Computed values

orthorhombic MnAl6 in Cmcm
functional: DFT (r2SCAN)
direction-averaged coefficient of linear thermal expansion (CLTE) at 300 K: 16.1 ppm/K
mean linear CTE at 300 K (full QHA): 17.4 ppm/K
electronic thermal expansion coefficient αel: 0.1 ppm/K
mode-averaged Grüneisen parameter ⟨γ⟩ at T = 300 K: 1.75
thermal pressure slope αV·KT at 300 K: 4.2 MPa/K
zero-point lattice expansion ΔV/V: 0.93 % of volume